DFT results

monoclinic Au6In in C2/m, no. 12 by PET-OMAD-S (machine-learned potential) => shear modulus (VRH average) 19.55 GPa, VRH Young's modulus 56.12 GPa, highest zone-center phonon frequency of the computed cell 139.4 cm⁻¹, ν (Hill average) 0.435, polycrystalline longitudinal sound velocity 3.104 km s⁻¹, isotropic aggregate V_S 1.053 km s⁻¹
Ta2Co2Ir3Rh in Fmmm by HLE17 => calculated VBM–CBM gap 0.00 eV
rhombohedral ordered In0.75Ga0.25Sb in R-3m, no. 166 by GGA-PBEsol (remark: without LO-TO splitting) => highest-frequency Γ mode without LO–TO splitting 119 cm⁻¹
orthorhombic Nb2CN in Amm2, no. 38 by DFT-LDA (remark: doubtful: it includes the strain energy of another functional's geometry) => enthalpy of formation -0.98 eV atom⁻¹